Calculated properties

r²SCAN-D4//ωB97X-D3(BJ) run on the gas-phase dissociative ionization e⁻ + Si(OH)3(OEt) → Si(OH)2(OEt) + OH⁺ + 2 e⁻ (remark: not checked against measurements) finished: thermodynamic threshold energy at 0 K = 18.61 eV
harmonic transition-state theory on rev-vdW-DF2 run on the reaction SiHOCH3* → CH3O* + SiH* on Si-terminated TaSi2(10-12) (remark: this method missed its lab check on barriers) finished: log₁₀(k_−1/s⁻¹), reverse step, per site with θ = 1 for each reacting adsorbate, T = 300 °C = 8.5
ωB97M-V//ωB97X-D3(BJ) run on the gas-phase dissociative ionization e⁻ + SbEtCl2 → SbCl2 + C2H5⁺ + 2 e⁻ (remark: not checked against measurements) finished: thermodynamic threshold energy at 0 K = 10.39 eV
r²SCAN+rVV10 run on hydroxylated monoclinic HfO2(-111), with 2.3 terminal OH and 2.3 bridging OH per nm², surface O atom (bonded to 3 Hf, and to Ta of the adsorbate; 1.0 Å below the adsorbate-free surface's top heavy atom) beside the adsorbed product of the step O-H* + TaCl5 → O-TaCl4* + HCl, coverage 0.76 per nm² (remark: the product may have lower forms) finished: shortest O–Hf bond = 2.25 Å, O-Hf bond length (max) = 2.43 Å, length of the O-Ta bond to the adsorbed species = 2.10 Å
transition-state theory on RPBE//r²SCAN+rVV10 run on otherwise H-covered 4H-SiC(0001), reaction CH3* + H* → CH2* + H2(g) (elimination from an adsorbed fragment; the group's H leaves with the other site's H, and its C atom bonds to that site) at two neighbouring top atoms (Si-CH3 and Si-H), 0.98 nm² cell (remark: not checked against measurements) finished: decimal log of the per-second rate constant for surmounting the reaction barrier at 1100 °C = 0.2, decimal log of the per-second rate constant for surmounting the reaction barrier at 1350 °C = 2.2, decimal log of the per-second rate constant for surmounting the reaction barrier at 1600 °C = 3.7
r²SCAN on r²SCAN+rVV10 geometries run on pristine am-InGaZnO4 surface, Cl atom (in Cl3Si; bonded to Si; one of 2 alike) of reacted SiCl4 (split into Cl3Si (on O and Zn) and Cl (on Ga)), adsorbate coverage of 0.86 per nm² (remark: one small patch, and a learned potential made the glass; other products may be lower) finished: Bader atomic charge q(Cl) in the electronic ground state = -0.72 e, QTAIM charge of Cl in the presence of the core hole, including the hole's charge = 0.04 e, adsorbate Bader electron gain in the core-hole state (overstates charge transfer) = 0.13, highest minus lowest initial-state Cl 2p3/2 core-level shift (CLS) among like atoms = 0.07 eV
rev-vdW-DF2 run on HF_ads on rhodium (111) finished: intra-adsorbate F–H bond length = 0.95 Å
LAK on r²SCAN geometries run on amorphous oxide of In and Ga in the atomic ratio 1:1, O atom (bonded to 2 In and 1 Ga; 3.07 Å from the defect) at interstitial H (charge -1; as H on metal; nearest metals Ga at 1.7 Å, In at 2.0 Å, In at 2.7 Å, Ga at 3.0 Å and In at 3.6 Å) (remark: such values missed their lab check; a learned potential made the glass; usually not the lowest form at this charge) finished: C_Q (e²qQ/h) of ¹⁷O = 3.83 MHz
BEEF-vdW on rescaled rev-vdW-DF2 geometries run on Si_Cu defect 2.1 Å below the Cu(111) surface (remark: the same calculation in rev-vdW-DF2 missed its lab check on pure metals) finished: substitutional energy of Si at the Cu site (μ_Si and μ_Cu from the pure solids) = -0.11 eV, segregation energy E_seg with respect to the same type of site at a depth of 4.1 Å (negative if this site is favoured) = 0.09 eV
LAK + a wind-force scattering model run on Ru (space group P63/mmc), impurity-diffusion jump of one zirconium atom into a neighboring ruthenium vacancy, 2.7 Å hop along (1, 1, 0) in fractional coordinates (remark: the same calculation in r2SCAN missed its lab check; its sign is often wrong in transition metals) finished: electromigration wind-force coefficient K, Z*_wind × ρ, with j parallel to the jump vector (negative = force in the direction of electron flow) = 65 μΩ·cm
r²SCAN ΔSCF run on amorphous oxide of In and Zn in the atomic ratio 1:1, O atom (neighbours Zn at 1.90 Å (which has 4 O), Zn at 1.99 Å (4 O), Zn at 2.01 Å (4 O), Zn at 2.05 Å (4 O); 2.31 Å from the defect) at interstitial H (charge -1; as H on metal; nearest metals Zn at 1.8 Å, In at 1.9 Å, Zn at 2.0 Å, Zn at 3.0 Å and In at 3.1 Å) (remark: not checked against measurements; a learned potential made the glass; it may ionize in a larger cell; usually not the lowest form at this charge; without the cell's charged background, about 0.2 eV higher per unit of positive charge) finished: O 1s BE shift vs. mean O BE of the defect-free film = -0.26 eV
HSE06 on r²SCAN+rVV10 geometries run on wurtzite GaN with Sc on 25% of the cation sites, with the dopants confined to every second basal plane, stress-free, Ga36Sc12N48 cell (remark: this method missed its lab check) finished: calculated band gap (counting any defect levels) = 3.5 eV
transition-state theory on ωB97M-V//r²SCAN+rVV10 run on methyl-terminated amorphous SiO2 (model SiOCH, 2.8 Si-CH3 nm⁻² and 1.4 OH nm⁻²) with MoO2Br2 chemisorbed via O-H* + MoO2Br2 → O-MoO2Br* + HBr, reaction MoO2Br* + H2 → MoHOBr(OH)*, at a gas pressure of 10 Pa, in a 1.45 nm² simulation cell (remark: not checked against measurements; one patch of a glass that a learned potential made; the slab may have a lower form; with estimated vibrations) finished: log10[k(250 °C)/s⁻¹] for the adsorbed precursor state reacting = -6.4
transition-state theory on optB88-vdW//r²SCAN+rVV10 run on bare TiN(100), reaction [C5H4N]* + MoO2Cl2 → Cl* + [C5H4N]MoO2Cl* at a full inhibitor layer of pyridine (bound by pyridine → C5H4N* + ½ H2; 4.5 per nm²), 1.78 nm² cell, gas at 10 Pa (remark: not checked against measurements; from a constrained structure, not a true saddle; the adsorbed precursor is ionized, so this holds only at about one per cell; the product can fall back, so it assumes a further step that takes 1 s; the top may be a constrained point on the way into the layer; with estimated vibrations) finished: lg(r_net / s⁻¹) per site, competing pathways excluded, T = 250 °C = -21.2, lg(r_net / s⁻¹) per site, competing pathways excluded, T = 400 °C = -19.7, lg(r_net / s⁻¹) per site, competing pathways excluded, T = 550 °C = -18.6
r²SCAN run on amorphous In-Ga-Zn oxide (In:Ga:Zn = 5:1:6), Zn atom (bonded to 4 O; 3.92 Å from the defect) at an O vacancy holding two H (charge +2; as one H on metal and a hydroxyl; the missing O was bonded to 1 In, 1 Ga and 1 Zn; nearest metals Zn at 1.7 Å, Ga at 2.0 Å, In at 2.8 Å, Zn at 3.3 Å and Zn at 3.3 Å) (remark: such values missed their lab check; a learned potential made the glass) finished: ⁶⁷Zn quadrupolar coupling constant C_Q = 32.8 MHz, asymmetry ηQ of the quadrupole coupling tensor = 0.63
HSE06 on r²SCAN geometries run on amorphous oxide of In and Zn in the atomic ratio 1:5, O atom (bonded to 2 In and 2 Zn at 1.95 to 2.30 Å), quenched, defect-free, sample ID 1 (remark: such values missed their lab check; a learned potential made the glass) finished: C_Q (e²qQ/h) of ¹⁷O = 2.62 MHz
transition-state theory on r²SCAN+rVV10 run on amorphous Si3N4 with 4.3 F and 4.3 NH per nm², reaction N-H* + HfCp(NMe2)3 → N-Hf(C5H5)(NMe2)2* + HNMe2 (HfCp(NMe2)3 = (cyclopentadienyl)tris(dimethylamido)hafnium), 1.16 nm² cell, gas at 10 Pa (remark: this method missed its lab check on sticking probabilities; crowded by its periodic images; its edge-sharing tetrahedra may be unusually reactive; one patch of a glass that a learned potential made; other bonds change too; the slab has a lower form) finished: log10 kr (reverse reaction, kr in s⁻¹) at 250 °C = 4.3, log10 of the reactive sticking probability at 250 °C = -6.4
GGA-PBEsol run on gallium and tantalum co-doped tetragonal-phase ZrO2 (P42/nmc), at 12.5% and 12.5% of cation sites, respectively, cell and ions relaxed to zero stress, single Zr24Ga4Ta4O64 SQS cell (remark: not checked against measurements; the tetragonal cell is distorted, and is tetragonal only on average) finished: average high-frequency dielectric constant ε∞ = 5.50
r²SCAN + harmonic transition-state theory run on SiO2 on a Si(110) substrate, Si dangling bond (backed by three Si, a centre of the Pb family) near the interface, 0.7 Å into the Si from interface 2, total charge 0, reaction: Si• + HF → Si-F + H (remark: one path at one site in one model; the released atom ends up bonded, not free; an end point may not be fully relaxed; more than one step, with one saddle converged; only H's modes are counted; no tunnelling; not checked against measurements) finished: ratio of reverse rate constants for H and D, kr(H)/kr(D), at 125 °C = 2.5, ratio of reverse rate constants for H and D, kr(H)/kr(D), at 400 °C = 1.8
r²SCAN run on C (space group Fd-3m), Hg_C defect, total spin moment of 3 μB in the +1 charge state and 2 μB in the 0 charge state (remark: the spin is unsure; the carrier changes its orbital on the way; such barriers missed their lab check, and real ones can be far lower) finished: classical barrier for hole capture at charge state 0 (configuration-coordinate diagram) = 1.48 eV, Marcus hole-capture barrier, q = 0 = 2.42 eV
r²SCAN+rVV10 run on antipolar orthorhombic (Pbca) HfO2 doped with 12.5 cat.% Yb, charge-compensated by oxygen vacancies on 3.12% of the O sites, cell and ions relaxed to zero stress, single Hf28Yb4O62 SQS cell finished: ECN of Yb = 6.7, average bond length of Yb = 2.254 Å, ECN of Hf = 6.6, average bond length of Hf = 2.125 Å, ECN of O = 3.4, average bond length of O = 2.135 Å
r²SCAN run on bcc Mo Σ7(321)[-111] symmetric tilt GB with Cu solute, substituted for Mo, areal solute concentration 2.69 atoms/nm² finished: nearest-neighbor Cu-Mo distance (shortest) = 2.47 Å, Bader charge of the Cu solute = -0.57 e, grain boundary expansion relative to the clean boundary, measured along the boundary normal = -0.17 Å
collision theory for hard spheres 5 Å across run on the gas-phase reaction SiCl(CH3)3 + Si(O)(OSiH3)2 → Si(CH3)3(OSiCl(OSiH3)2), second reactant: a molecular model of a silanone, which is an Si=O; surface modeled: silica (remark: not checked against measurements; no saddle was found, and the real rate may be far lower) finished: upper bound on log10(k∞/cm³ molecule⁻¹ s⁻¹) at 100 °C = -9.5, upper bound on log10(k∞/cm³ molecule⁻¹ s⁻¹) at 200 °C = -9.5, upper bound on log10(k∞/cm³ molecule⁻¹ s⁻¹) at 300 °C = -9.5, upper bound on log10(k∞/cm³ molecule⁻¹ s⁻¹) at 400 °C = -9.4
r²SCAN+rVV10 run on layered hexagonal (held flat) AlN with Mg on 4.17% of the cation sites and Hf on 4.17% of the cation sites, stress-free, one quasi-random Al44Mg2Hf2N48 cell finished: ECN of N = 4.6, average bond length of N = 1.958 Å
r²SCAN+rVV10//rev-vdW-DF2 run on decomposition of adsorbed Al(CH3CH(CH2)CH3)3Cl to adsorbed Al(CH3CH(CH2)CH3)2Cl and adsorbed CH3CH(CH2)CH3 on CoAl(110) terminated by both Al and Co (remark: the same calculation in rev-vdW-DF2 missed its lab check; an earlier saddle may be higher; the slab's lower magnetic state isn't used) finished: barrier height from the adsorbed reactant to the transition state = 0.45 eV
rev-vdW-DF2 on r²SCAN+rVV10 geometries run on Al adatom on free-standing 1H-MoSe2 monolayer with a MoSe_3 vacancy cut from the upper face, one Mo removed with three of its Se neighbours (remark: not checked against measurements; leaving the opening costs more; this method shows no barrier at that structure) finished: through-sheet diffusion barrier from below, starting at the landing site = -0.03 eV
transition-state theory on r²SCAN+rVV10 run on clean (110) facet of W, bis(tert-butylimido)bis(dimethylamido)molybdenum adsorbed on a full inhibitor layer of (dimethylamino)trimethylsilane (bound by SiMe3(NMe2) → SiC5H14N* + ½ H2; 2.0 per nm²), less one molecule per cell,, at a gas pressure of 10 Pa, in a 1.48 nm² simulation cell (remark: not checked against measurements; the inhibitors move aside, over an unknown barrier; with estimated vibrations) finished: lg θeq for molecular adsorption at 250 °C, with no reactions considered = 0.0
B2GP-PLYP-D3(BJ)//ωB97X-D3(BJ) run on the gas-phase ion-pair formation e⁻ + AlMe2(nBu) → AlMe2⁻ + nBu⁺ (rearranged) + e⁻ (remark: not checked against measurements) finished: thermodynamic threshold energy at 0 K = 9.52 eV
LAK run on Na3Pt4Ge4 (space group I-43m), r2SCAN structure finished: product of bulk resistivity and electron mean free path, ρ₀λ, for constant mean free path = 25.0 ×10⁻¹⁶ Ω m²
harmonic transition-state theory on r²SCAN+rVV10//rev-vdW-DF2 run on the reaction CHCC(C)CHCHC* → CHCCCHCHC* + C* on Ir(211) (remark: the same calculation in rev-vdW-DF2 missed its lab check on barriers; a much lower path may exist) finished: decadic logarithm of the forward rate coefficient in s⁻¹ at 200 °C = -3.8, decadic logarithm of the forward rate coefficient in s⁻¹ at 300 °C = -0.9, decadic logarithm of the forward rate coefficient in s⁻¹ at 400 °C = 1.2, log₁₀(k_−1/s⁻¹), reverse step, per site with θ = 1 for each reacting adsorbate, T = 300 °C = -4.7
GGA-PBEsol run on Fe (space group Im-3m), [100] tensile deformation with full transverse and shear relaxation finished: volumetric strain at a tensile strain of 1% = 0.3 %, volumetric strain at a tensile strain of 2.5% = 0.7 %, volumetric strain at a tensile strain of 5% = 1.5 %, volumetric strain at a tensile strain of 7.5% = 2.3 %, volumetric strain at a tensile strain of 10% = 2.9 %, volumetric strain at a tensile strain of 12.5% = 3.5 %
HSE run on zinc-blende GaP, Vac_Ga defect, charge 0, spin 3/2, about Td symmetry, nucleus: Ga with 4 P at 2.36 Å, 4.58 Å from the atom with the most spin, mean of 12 alike (remark: the isotropic part lacks core polarization) finished: smallest-magnitude principal value of the ⁶⁹Ga hyperfine tensor = -3.14 MHz, ⁶⁹Ga A-tensor eigenvalue of intermediate magnitude = -3.29 MHz, largest-magnitude principal value of the ⁶⁹Ga hyperfine tensor = -3.51 MHz